Computed values

Formula & Space group & System & Method & Remark & Defect formation energy [eV] \\
\hline
Hf₃Si₃N₈ & R3, No. 146 & neutral hydrogen interstitial defect, relative to the pure elements, supercell of 28 atoms & DFT-PBEsol & - & 1.18 \\
Au₃Pt₅ & I4/mmm, No. 139 & neutral platinum on the gold site (next to 4 Au and 8 Pt), 32-atom cell, Au-rich growth conditions & DFT-r2SCAN & - & -0.10 \\
YSc2InN4 & Pmm2 & neutral Sc-on-Y antisite, under +2% of biaxial strain in the (001) plane (on the ordered crystal's own axes), 32-atom cell, from the pure elements & DFT-PBEsol & - & -0.22 \\
PbSnSi₄Ge₆ & Pm, No. 6 & neutral vacancy on the germanium sublattice (site 6 of 6), relative to the pure elements, supercell of 24 atoms & DFT-r2SCAN & doubtful: it includes the strain energy of another functional's geometry & 2.73 \\
Zn₁₂Sc & C2/m, No. 12 & neutral hydrogen interstitial defect, 26-atom cell, Zn-rich growth conditions & rev-vdW-DF2 & doubtful: it includes the strain energy of another functional's geometry & 0.76 \\
In₅P₂AsSb₂ & Cm, No. 8 & neutral antimony on the indium site (next to 3 P and 1 Sb), relative to the pure elements, supercell of 30 atoms & AM05 & doubtful: it includes the strain energy of another functional's geometry & 1.47 \\
ordered Sn₀.₂₅Si₀.₇₅O₂ & Cmmm, No. 65 & neutral vacancy on the oxygen sublattice (next to 1 O, 2 Si and 1 Sn), relative to the pure elements, supercell of 24 atoms & TPSS & doubtful: it includes the strain energy of another functional's geometry & 3.83 \\
ordered W₀.₂₅Mo₀.₇₅N & P-3m1, No. 164 & neutral vacancy on the tungsten sublattice, relative to the pure elements, supercell of 32 atoms & PET-OMAD-S (machine-learned potential) & - & -0.81 \\
Si₃Ge₂Sn & P3m1, No. 156 & neutral hydrogen interstitial defect, relative to the pure elements, supercell of 24 atoms & PET-OMat-S (machine-learned potential) & - & 1.00 \\
Sn4S7Se & P1 & neutral Se-on-Sn antisite (site 4 of 4), 24-atom cell, from the pure elements & r2SCAN+D3(BJ) & - & 2.51 \\
vacancy-ordered double perovskite Rb₂TeCl₆ & - & neutral vacancy on the chlorine sublattice, relative to the pure elements, supercell of 36 atoms & PET-OMat-S (machine-learned potential) & - & 2.03 \\
MoGeSi & I4mm & neutral Ge-on-Mo antisite, 27-atom cell, from the pure elements & DFT-PBEsol & doubtful: it includes the strain energy of another functional's geometry & 4.31 \\